Computed values

## MnWN2 in R3m
r2SCAN results
density: 10.39 g cm⁻³
E_compound − E_competing phases: 35 meV atom⁻¹
cohesive energy: 5.79 eV/atom